Calculated properties

Crystal	Symmetry	Case	Theory	Remark	Result
CaHAsO4·H2O	Pbcn	interstitial H	HSE06	-	ε(1-/1+) − E_v 4.39 eV; E_c − ε(1-/1+) 1.88 eV
La1 Mg1 O6 Sr1 Ta1	Pc	Zr-for-La substitution	HSE06	-	ε(1-/1+) − E_v 4.94 eV; E_c − ε(1-/1+) 0.86 eV
Al2 F2 Ge1 O4	Pnma	S-for-F substitution	r2SCAN with HSE06 band edges	further charges may be stable	ε(2+/3+) − E_v 1.49 eV; E_c − ε(2+/3+) 4.97 eV; ε(1+/2+) − E_v 1.62 eV; E_c − ε(1+/2+) 4.84 eV; ε(0/1+) − E_v 2.26 eV; E_c − ε(0/1+) 4.21 eV
alpha-tellurium(IV) oxide	P4_12_12	interstitial H atom	r2SCAN with HSE06 band edges	further charges may be stable	ε(1-/1+) − E_v 3.04 eV; E_c − ε(1-/1+) 1.12 eV
Hg1 Mg2 S3	Fdd2	Al-for-Mg substitution, on the 8a site, fractional coordinates 0, 0, 0	DD-RSH-CAM	further charges may be stable	ε(0/1+) − E_v 3.44 eV; E_c − ε(0/1+) 0.04 eV
ordered CdTe0.2Se0.8	P3m1	vacancy on the Se sublattice, on the 1a site, fractional coordinates 0, 0, 0.12	r2SCAN+rVV10 with HSE06 band edges	further charges may be stable	ε(0/2+) − E_v 0.19 eV; E_c − ε(0/2+) 0.67 eV
α-beryllium monoxide	-	vacancy on the Be sublattice paired with a Li-for-Be substitution	HSE06	Li_Be–v_Be(+2) can rearrange into a lower defect; the host may rearrange around Li_Be–v_Be(+2); Li_Be–v_Be(+1) can rearrange into a lower defect; Li_Be–v_Be can rearrange into a lower defect	ε(1+/2+) − E_v 0.07 eV; E_c − ε(1+/2+) 9.51 eV
Ba4Bi2O	I4mm	interstitial H	HSE06	-	ε(1-/1+) − E_v 0.46 eV; E_c − ε(1-/1+) 0.61 eV